Computed values

Task: estimate the r2SCAN result for the barium rhodium molybdenum oxide Ba3Rh2MoO9 (#194).
Answer: E above hull 0.0 meV per atom, cohesive energy per atom 5.50 eV per atom and theoretical density 7.03 g/cc

Q: What does r2SCAN give for Ca2Cu3InGa4 intermetallic (#115)?
A: The colour parameter L* is 84, the CIE a* is -2, the b* coordinate in CIELAB colour space is 15 and the chroma in the CIE L*a*b* colour space is 15.

Task: estimate the r2SCAN+rVV10 result for Cs2SeI6 (#225).
Answer: 5p-projected electron count per Cs site in the occupied bands 6.0, normalized first moment of the occupied Cs 5p projected density of states about the VBM -7.37 eV, 4p-projected electron count per Se site in the occupied bands 3.6, 5p-projected electron count per I site in the occupied bands 5.3 and normalized first moment of the occupied I 5p projected density of states about the VBM -1.33 eV

Q: What does r2SCAN give for MnRhPd14 intermetallic (#38)?
A: The formation energy from the elements is -0.07 eV per atom.